DFT results

Within HSE06, Cd2GeSiP4 (space group I-4) is found to have a magnetic moment of 0.0 μB per atom.
Nb8Os (space group I4/mmm, No. 139) was studied in r²SCAN, where its magnetic moment equals 0.0 μB per atom.
DyCoSn (space group Pnma, No. 62) was studied in r²SCAN (remark: 4f moments left out), where its magnetic moment equals 0.0 μB per atom.
Sr3Ge4O12 (space group Im-3m) was studied in r²SCAN (remark: the magnetic order is undecided), where its magnetic moment equals 0.1 μB per atom.
Within r2SCAN+U, Gd2Mo4O15 (space group P2_1/c, No. 14) (remark: the magnetic order is undecided) is found to have a magnetic moment of 0.7 μB per atom.
GeSeS (space group P2_1/c, No. 14) was studied in HSE06, where its magnetic moment equals 0.0 μB per atom.
Rb2Ag2Zn (space group R-3m, No. 166) was studied in r²SCAN, where its magnetic moment equals 0.0 μB per atom.
Within PBEsol, Mo3S4 (space group R-3) is found to have a magnetic moment of 0.0 μB per atom.
Ag2GaBS4 (space group I-4) was studied in HSE06, where its magnetic moment equals 0.0 μB per atom.
Within r2SCAN+rVV10, In4SbS3 (space group I4/mmm, No. 139) is found to have a magnetic moment of 0.0 μB per atom.
MgNbPd6 (space group P4/mmm, No. 123) was studied in r²SCAN, where its magnetic moment equals 0.0 μB per atom.
ErSiO (space group R-3m, No. 166) was studied in r2SCAN+rVV10 (remark: 4f moments left out), where its magnetic moment equals 0.0 μB per atom.
Within HSE06, TiSn(BO3)2 (space group R-3, No. 148) is found to have a magnetic moment of 0.0 μB per atom.
Within r²SCAN, Mg4Pd5PtP6 (space group Immm, No. 71) is found to have a magnetic moment of 0.0 μB per atom.
CrO(PO4) (space group P4/n) was studied in r2SCAN+rVV10, where its magnetic moment equals 0.1 μB per atom.
Y3MgAl (space group P4_2nm, No. 102) was studied in r²SCAN, where its magnetic moment equals 0.2 μB per atom.
Within r²SCAN, Mg3MnTe4 (space group Pmm2, No. 25) is found to have a magnetic moment of 0.0 μB per atom.
Within rev-vdW-DF2, CaGaGe (space group P6_3/mmc, No. 194) is found to have a magnetic moment of 0.0 μB per atom.
Within r²SCAN, SrTaF7 (space group P2_1/m, No. 11) is found to have a magnetic moment of 0.0 μB per atom.
ordered Mn5Ge1.5Si1.5 (space group P-62m, No. 189) was studied in r²SCAN, where its magnetic moment equals 1.8 μB per atom.
Within r²SCAN, Y5Ge2Sb2 (space group Cmce) (remark: the magnetic order is undecided) is found to have a magnetic moment of 0.0 μB per atom.
Ca10AlTi8NbSi10O50 (space group P-1, No. 2) was studied in r2SCAN+rVV10, where its magnetic moment equals 0.0 μB per atom.
Within r2SCAN+rVV10, MgV8O20 (space group Pm, No. 6) (remark: the magnetic order is undecided) is found to have a magnetic moment of 0.1 μB per atom.
Within optB86b-vdW, Na2TlCl3 (space group Pmc2_1, No. 26) is found to have a magnetic moment of 0.0 μB per atom.